formula, symmetry, method, calculated smallest direct gap [eV], expt.
SnS, Pnma, HSE06 hybrid DFT, 1.161, smallest direct gap = 1.3 eV (orthorhombic)